With hybrid DFT (HSE06), we obtain for Eu2SiO4 (space group P2_1/c) a mean free path above which phonons carry half of the heat at 300 K (Boltzmann transport, HSE06) of 17.7 nm and a τ_4ph⁻¹/τ_tot⁻¹ for heat-carrying phonons at T = 300 K (HSE06, Boltzmann equation) of 11.5 %.
With r2SCAN+rVV10, we obtain for the (001) surface of ordered Hg0.75Zn0.25Te (space group I-42m) an E_vac − E_VBM of 5.29 eV.
Calculations on KAsO3 (space group P-1) with DFT (r2SCAN) yield an electronic dielectric permittivity ε_el (r2SCAN meta-GGA) of 2.41.
With DFT (r2SCAN), we obtain for La2CuSi (space group Amm2) a maximum local magnetic moment of 0.17 μ_B, a saturation magnetization of 0.10 T, a Fermi-level spin polarization magnitude of 31 % and a FM stabilisation energy against the most favourable competing order of 10 meV per magnetic atom.
With r2SCAN+rVV10, we obtain for ZnSnBi2 (space group I-42d) a heat of formation of 0.08 eV atom⁻¹.
Calculations on AgCdF3 (space group R3c) with r2SCAN-L yield a mean absolute chemical shielding of ¹¹³Cd of 3965 ppm and a spread in cadmium-113 nuclear shielding constants among sites of 0 ppm.
With DFT (r2SCAN), we obtain for the (10-11) surface of CsTe2O6 (space group R-3m) a surface energy of 0.60 J/m2.
With DFT (r2SCAN), we obtain for Sc4SbS2 (space group C2/m) a mass per unit volume of 3.95 g cm⁻³, an E_hull (compound itself excluded from the hull) of 173 meV atom⁻¹, a cohesive energy of 4.93 eV atom⁻¹ and a density of states at the Fermi level of 0.54 per eV per atom.
Calculations on Na2AsTe3 (space group P2_1/c) with r2SCAN+rVV10 yield a bulk modulus B_0 of 17 GPa.
With DFT (r2SCAN), we obtain for ZnInGaO4 (space group R3m) a mean atomic volume of 11.6 A^3/atom.
With r2SCAN+rVV10, we obtain for Mg3Bi2Te (space group C2/m) a heat of formation of -0.36 eV atom⁻¹.
With phonons at Γ and the response to a field (r2SCAN+rVV10), we obtain for BiSbTe3 (space group P2/m) a static dielectric constant used in AMSET of 106.9 and an effective polar optical phonon energy of 16 meV.
With an independent-particle absorption spectrum (r2SCAN+rVV10, shifted to HSE06's gap), we obtain for Cs2ReCl6 (space group Fm-3m) (gap: HSE06, wavelength: 589, thickness: 500) a calculated absorption onset relative to the band gap of 0.29 eV, a refractive index at a wavelength of 589 nm of 1.88 and a birefringence Δn at 589 nm of 0.008.
Calculations on Ti5Sn3O (space group P6_3/mcm) with DFT-PBEsol yield a net magnetic moment μ of 0.00 Bohr magnetons per atom.
Calculations on HfSBr (space group Pmmn) with r2SCAN, with a whole hole yield a S K-edge XANES first-peak cross section (full core hole) of 0.150 Mb, an energy of the first absorption maximum at the sulfur K edge in the full-core-hole (FCH) approximation of 2473.92 eV, a S K-edge E_0 (first inflection, FCH) of 2470.6 eV and a S K-edge XANES main peak position with a full core hole of 2473.9 eV.
With hybrid DFT (HSE06), we obtain for 3R-CuInO2 a calculated band-gap energy of 1.69 eV.